First-principles data

Q: What does DFT (r2SCAN) give for bcc Ti?
A: The density of states within about 0.2 eV of the Fermi level is 2.213 states/eV per atom and the mean Fermi velocity is 3.016 10⁵ m/s.

Q: What does vdW-DF-C09 give for Ruddlesden-Popper Ba2SnO4 (-2.4% (001) biaxial strain)?
A: The lowest optical phonon at the zone centre (negative if imaginary) is 102.8 cm⁻¹.